Calculated properties

1. bare (111)-oriented copper surface, surface Cu atom (bonded to 9 Cu, and to Cl of the adsorbate; level with the adsorbate-free surface's top heavy atom; one of 3 alike) beside the adsorbed product of the step SiH2Cl2 → SiH2Cl* + Cl*, coverage = 1.14/nm2: PBEsol ΔSCF on r²SCAN+rVV10 geometries (remark: its lab check passed, but had no case like this; the product may have lower forms) copper 2p3/2 electron binding energy below the Fermi level after calibration against a single experimental peak 932.59 eV, Cu 2p3/2 core-level shift with respect to the substrate line -0.22 eV